formula & case & functional & remark & k_ion (Maxwellian electrons, kBT = 2 eV) [m³/s] & k_ion (Maxwellian electrons, kBT = 3 eV) [m³/s] & k_ion (Maxwellian electrons, kBT = 5 eV) [m³/s] & k_ion (Maxwellian electrons, kBT = 10 eV) [m³/s] \\
\hline
gaseous SH(OEt) & name: ethoxohydridosulfur & binary-encounter-Bethe (BEB) theory on G0W0 levels//ωB97X-D3(BJ) & not checked against measurements & 2.8e-16 & 2.2e-15 & 1.5e-14 & 7.8e-14 \\
gaseous AuBr2 & name: gold dibromide & binary-encounter-Bethe (BEB) theory on G0W0 levels//ωB97X-D3(BJ) & not checked against measurements & 4.4e-16 & 3.7e-15 & 2.3e-14 & 1.1e-13 \\
gaseous HfCl3(NHtBu) & name: (tert-butylamido)trichlorohafnium & binary-encounter-Bethe (BEB) theory on G0W0 levels//ωB97X-D3(BJ) & not checked against measurements & 5e-16 & 4.8e-15 & 3.5e-14 & 1.9e-13 \\
gaseous B(CH2SiMe3)Cl2 & name: dichloro(trimethylsilylmethyl)borane & binary-encounter-Bethe (BEB) theory on G0W0 levels//ωB97X-D3(BJ) & not checked against measurements & 4.2e-16 & 4.1e-15 & 3e-14 & 1.7e-13 \\
gaseous Co(NMe2)2 & name: bis(dimethylamido)cobalt & binary-encounter-Bethe (BEB) theory on G0W0 levels//ωB97X-D3(BJ) & not checked against measurements & 1e-15 & 6.2e-15 & 3.3e-14 & 1.6e-13 \\
gaseous SH(NMe2) & name: (dimethylamido)hydridosulfur & binary-encounter-Bethe (BEB) theory on G0W0 levels//ωB97X-D3(BJ) & not checked against measurements & 4e-16 & 3e-15 & 1.8e-14 & 9e-14 \\
gaseous SiH2(OMe)2 & name: dimethoxysilane & binary-encounter-Bethe (BEB) theory on G0W0 levels//ωB97X-D3(BJ) & not checked against measurements & 1.7e-16 & 1.7e-15 & 1.3e-14 & 7.9e-14 \\
gaseous LaCp2Br & name: bromobis(cyclopentadienyl)lanthanum & binary-encounter-Bethe (BEB) theory on Hartree-Fock orbitals with an ωB97M-V threshold & not checked against measurements & 1.4e-15 & 9.3e-15 & 5.1e-14 & 2.3e-13 \\
gaseous PbF & name: lead monofluoride & binary-encounter-Bethe (BEB) theory on G0W0 levels//ωB97X-D3(BJ) & not checked against measurements; too low, as an outer core shell is left out & 7.8e-16 & 3.5e-15 & 1.4e-14 & 5.3e-14 \\
gaseous ScCp2(SiH3) & name: bis(cyclopentadienyl)(silyl)scandium & binary-encounter-Bethe (BEB) theory on G0W0 levels//ωB97X-D3(BJ) & not checked against measurements & 1.7e-15 & 1.1e-14 & 5.8e-14 & 2.6e-13 \\
gaseous Rh(acac)3 & name: tris(acetylacetonato)rhodium & binary-encounter-Bethe (BEB) theory on G0W0 levels//ωB97X-D3(BJ) & not checked against measurements & 2e-15 & 1.3e-14 & 7.8e-14 & 3.9e-13 \\
gaseous TeO2F2 & name: difluorodioxotellurium & binary-encounter-Bethe (BEB) theory on G0W0 levels//ωB97X-D3(BJ) & not checked against measurements & 4.6e-17 & 6.2e-16 & 6e-15 & 4.2e-14 \\